Calculated properties

With r2SCAN+D3(BJ), we obtain for InSiTe₃ (No. 12) an a of 7.066 Å, a unit cell dimension b of 12.24 Å, a unit-cell edge length c of 7.675 Å, a mass density of 5.518 g/cm^3, a mean NN distance of 2.567 Å and a cell angle beta (conventional cell) of 107.6 degrees.

With GGA-PBEsol, we obtain for Hf₃Ru₄N₇ (No. 12) (remark: without LO-TO splitting) a highest-frequency Γ mode without LO–TO splitting of 647 cm^-1.

Calculations on Co5Ag3 (Pmm2) with PET-OMat-S (machine-learned potential) yield a modulus of rigidity (Hill average) of 31.88 GPa, a Young's modulus E in the Hill approximation of 88.52 GPa, a Poisson's ratio νH in the Hill approximation of 0.389, a polycrystalline P-wave velocity of 4.305 km s⁻¹, a transverse sound velocity vt of the polycrystalline aggregate of 1.838 km s⁻¹ and a Debye temperature (elastic) of 259.1 K.

Calculations on Rh₃Ag₂Cu₂ (No. 107) with TPSS yield an electronic density of states near the Fermi level (within about 0.2 eV) of 0.976 states/eV per atom.

With r²SCAN, we obtain for MgPb3Sn2Se6 (P3m1) an a of 4.241 Å, a unit-cell edge length c of 20.99 Å, a mass density of 6.892 g/cm^3, a mean NN distance of 2.980 Å, a shortest center-to-vertex distance in the Se coordination polyhedron of 2.835 Å and a maximum first-shell Se–neighbour separation r_max of 3.099 Å.

With r²SCAN, we obtain for Ir₃Zn₄ (No. 166) an atomic volume of 14.8 Å³ per atom.

With PET-OMat-S (machine-learned potential), we obtain for Pt₂NiAl₃ (No. 115) a modulus of rigidity (Hill average) of 21.52 GPa, a Young's modulus E in the Hill approximation of 61.28 GPa, an elastic stiffness coefficient c11 of 156.2 GPa, an elastic stiffness coefficient c12 of 114.7 GPa, an elastic stiffness coefficient c13 of 125.6 GPa and an elastic stiffness coefficient c33 of 164.8 GPa.

With r²SCAN, we obtain for NbPd₂ (No. 71) a maximum first-shell Nb–neighbour separation r_max of 2.831 Å.

With PBEsol+SOC, we obtain for FeMn (No. 221) (remark: doubtful: the result may owe much to the strain of another method's geometry) a net magnetic moment μ of 1.64 Bohr magnetons per atom.

Calculations on mercury selenide (No. 154) (+2.4% uniaxial strain along [1-100]) with TASK yield a directional harmonic mean hole mass ⟨1/mh*⟩⁻¹ of 1.267 mₑ. In the lab, unstrained HgSe (zinc blende, F-43m) shows a hole mass of 0.78 m_e.

Calculations on CeRuCo (Imma) with PET-OMat-S (machine-learned potential) yield a bulk modulus B0 of 129 GPa.

With GGA-PBEsol, we obtain for NaBiTi2O6 (Cmm2) (on the lattice of NaBiSn2O6) a mean NN distance of 1.997 Å and an average distance from the Ti site to its 6 nearest neighbors of 2.048 Å.

With r²SCAN, we obtain for YGaSiGe (P4/mmm) an atomic volume of 19.0 Å³ per atom.

With PET-MAD-S 1.6 (machine-learned potential), we obtain for K3Ca2F7 (I4/mmm) a bulk modulus B0 of 47 GPa.

Calculations on ordered Cd₀.₂₅Hg₀.₇₅S₀.₇₅Te₀.₂₅ (No. 160) with r²SCAN yield an atomic volume of 28.2 Å³ per atom.

With GGA-PBEsol, we obtain for V₂WO₈ (No. 35) (-1% biaxial strain in the (001) plane) a directional harmonic mean hole mass ⟨1/mh*⟩⁻¹ of 1.820 mₑ, a strain energy per atom of 3.228 meV/atom and a ⟨σ∥⟩ (tension positive) of -3.947 GPa.